Calculated properties

1. MgLaON (Pmc2₁): r2SCAN shifted to the HSE06 gap refractive index for 589 nm light polarised parallel to the a-axis 2.32, n_b(589 nm) 2.37, refractive index at 589 nm for light polarized along c 2.41
2. titanium tantalum aluminum carbide (Ti₃TaAl₂C₂) (P3m1): r2SCAN meta-GGA mean Bader basin volume V_Bader of Ti 10.0 Å³, mean Bader basin volume V_Bader of Ta 15.1 Å³, mean Bader basin volume V_Bader of Al 20.8 Å³, mean Bader basin volume V_Bader of C 12.3 Å³
3. intermetallic LiZn₁₃ (Fm-3c): r2SCAN meta-GGA elastic stiffness C11 174 GPa, elastic stiffness C12 33.9 GPa, elastic stiffness C44 43.5 GPa
4. CaCo4As12 (Im-3): r2SCAN meta-GGA magnetization 0.078 T, spin polarization at the Fermi level 67 %
5. gold vanadium sulfide (AuVS₂) (R-3m): r2SCAN meta-GGA bulk modulus B_0 76 GPa
6. Pt2ZnAl (P4/mmm): r2SCAN meta-GGA ε_2^inter(3 eV) 13, ε_2^inter(5 eV) 6.4
7. lanthanum platinum aluminum silicide (La₂PtAl₆Si₄) (R-3m): r2SCAN meta-GGA mean atomic volume 20.7 Å³/atom
8. WNiPt (Imm2): r2SCAN meta-GGA average net Bader charge per W atom 0.96 e, average net Bader charge per Ni atom -0.09 e, average net Bader charge per Pt atom -0.86 e
9. radium palladium oxide (Ra₂PdO₃) (Immm): HSE06 hybrid DFT theoretical smallest valence-to-conduction band separation at the same k-point 2.03 eV, theoretical electronic band gap E_g with SOC included 1.42 eV, theoretical minimum vertical band gap in the presence of SOC 2.01 eV
10. intermetallic Ti₂Ru (Cmcm): r2SCAN meta-GGA per-atom electron population of the occupied Ti(3d) states 2.9, titanium 3d band centre (filled states only, Fermi level at zero) -1.78 eV, per-atom electron population of the occupied Ru(4d) states 7.4, ruthenium 4d band centre (filled states only, Fermi level at zero) -2.79 eV
11. iridium indium germanide (IrIn₆Ge₂) (P-62m): r2SCAN meta-GGA ε_2^inter(3 eV) 17, ε_2^inter(5 eV) 4.9
12. C2H8Cl5Hg2N (P21/c): r2SCAN+rVV10 elastic stiffness C46 -0.4 GPa
13. potassium dinitramide (P2₁/c): r2SCAN shifted to the HSE06 gap n_b(589 nm) 1.54, refractive index n for 589 nm light polarised almost normal to the a–b plane 1.75, refractive index n at 8° from [100] (λ = 589 nm) 1.92
14. Ta₂K₂O₃F₆ (Pnma): r2SCAN + SOC valence-band spin splitting 0.00 meV, valence-band spin-splitting constant 0.00 eV Å, spin-splitting energy ΔE (CB) 0.00 meV, conduction band spin splitting parameter α_c 0.00 eV Å
15. intermetallic WRhPt₄ (Pmmm): r2SCAN meta-GGA L* 86, color coordinate a* 0.00, b* value 1, C* (CIELAB color) 1
16. cobalt manganese oxide (CoMnO₄) (P-1): r2SCAN+U net magnetization 0.00 μ_B/atom
17. cerium yttrium bismuth oxide (CeYBiO₂) (I4mm): r2SCAN meta-GGA principal EFG component V_zz at the O site -0.81 ×10²¹ V/m², oxygen electric field gradient (EFG) asymmetry parameter 0.64, O NQCC (absolute value) 0.499 MHz, highest O NQR frequency 0.140 MHz
18. intermetallic Zr₂Pd₂In (P4₂/mnm): r2SCAN meta-GGA reflectivity for light of wavelength 450 nm 53 %, reflectivity for light of wavelength 550 nm 56 %, reflectivity for light of wavelength 633 nm 55 %, reflectivity for light of wavelength 650 nm 54 %
19. FeZnP₂O₇ (P-1): r2SCAN+U maximum spin moment within an atomic sphere 3.39 μB
20. C8H5KO4 (Pca21): r2SCAN+rVV10 Pugh's ductility index (B/G) 2.47, longitudinal speed of sound 3.72 km s⁻¹, sound velocity v_T (shear mode) 1.91 km s⁻¹, v_m 2.14 km s⁻¹, Debye temperature T_D 287 K, theoretical minimum κ_L 0.85 W m⁻¹ K⁻¹
21. intermetallic CaLaAgAu (F-43m): r2SCAN meta-GGA real dielectric function ε_1(633 nm) -4.5, Im(ε) at 633 nm 12
22. intermetallic LaIrGa₅ (P4/mmm): r2SCAN meta-GGA principal EFG component V_zz at the La site -1.18 ×10²¹ V/m², lanthanum electric field gradient (EFG) asymmetry parameter 0.00, La NQCC (absolute value) 5.86 MHz, highest La NQR frequency 1.26 MHz
23. CrTlGe₂Br₈ (P-3): HSE06 hybrid DFT theoretical band-gap energy 2.37 eV
24. barium rhodium hafnium oxide (Ba₃Rh₂HfO₉) (P-3m1): r2SCAN meta-GGA principal EFG component V_zz at the Rh site 1.07 ×10²¹ V/m², rhodium electric field gradient (EFG) asymmetry parameter 0.00, principal EFG component V_zz at the Hf site 0.20 ×10²¹ V/m², hafnium electric field gradient (EFG) asymmetry parameter 0.00, Hf NQCC (absolute value) 16.7 MHz, highest Hf NQR frequency 3.57 MHz
25. scandium cobalt silicide (ScCoSi) (Pnma): r2SCAN meta-GGA elastic stiffness C11 222 GPa, elastic stiffness C12 49.6 GPa, elastic stiffness C13 89.9 GPa, elastic stiffness C22 272 GPa, elastic stiffness C23 93.6 GPa, elastic stiffness C33 187 GPa
26. iron americium oxide (FeAmO₃) (Pnma): HSE06 hybrid DFT theoretical smallest valence-to-conduction band separation at the same k-point 2.85 eV
27. rubidium strontium neptunium oxide (Rb₃SrNp₂O₉) (P3m1), Np-237 Mossbauer data: r2SCAN meta-GGA ⟨δ⟩ relative to NpAl₂ -69 mm/s
28. gallium arsenate (I-4): r2SCAN meta-GGA electron effective mass in the ab plane 0.53 m_0, c-axis electron effective mass 0.48 m_0
29. intermetallic ScCoRuIn (F-43m): r2SCAN meta-GGA unscreened Drude plasma energy 2.79 eV, lowest plasmon energy 13.53 eV, solar energy absorption of an opaque layer 44 %, luminous transmittance of a 10 nm thick film 28 %, mean interband ε″ (800–2500 nm) 42
30. Zr₃AsP₂ (P6₃/mmc): r2SCAN meta-GGA ε_2^inter(3 eV) 10, ε_2^inter(5 eV) 9.9
31. cesium thallium rhenium oxide (CsTlRe₂O₈) (P-3m1): r2SCAN+rVV10 per-atom electron population of the occupied Re(5d) states 3.9, occupied Re 5d band center relative to the valence band maximum -4.49 eV, per-atom electron population of the occupied O(2p) states 4.7, occupied O 2p band center relative to the valence band maximum -2.36 eV
32. copper indium oxide (CuInO₃) (R3m): r2SCAN meta-GGA In NQCC (absolute value) 181 MHz, highest In NQR frequency 30.1 MHz